| crystal | case | functional | remark | hole-capture cross section of the +2 charge state at 300 K, direct multiphonon process [cm²] | hole-capture cross section of the +2 charge state at 150 K, direct multiphonon process [cm²] | hole-capture cross section of the +2 charge state at 450 K, direct multiphonon process [cm²] | direct multiphonon hole capture coefficient at 300 K for the defect in charge state +2 [cm³/s] | thermal activation energy of σ$_p$ near 300 K, hole capture by the defect in charge state +2 [eV] |
|---|---|---|---|---|---|---|---|---|
| baddeleyite-type hafnium oxide | nearest-neighbor $\mathrm{N_{O}}$–$\mathrm{Ta_{Hf}}$ pair, O site surrounded by 3 Hf atoms averaging 2.08 Å away, m$_{tot}$(q = +3) = 1 μB, m$_{tot}$(q = +2) = 0 μB, q = +3 not in its ground-state configuration | HSE06 + one-dimensional multiphonon theory | one charge is never the lowest (negative U); the pair isn't bound at some charges; the host also self-traps holes; the repulsion is overstated; such values missed their lab check badly, and real capture can be far faster | 4e-20 | 1.2e-21 | 1.8e-19 | 2.6e-13 | 0.11 |